Calculated properties

Task: estimate the r2SCAN result for tetragonal Ga₇AuCa₂ (space group P4mm).
Answer: D(EF) 0.21 per eV per atom

Q: What does r2SCAN give for orthorhombic AuCu₂Pt₅ (space group Pbam)?
A: The D(EF) is 0.91 per eV per atom.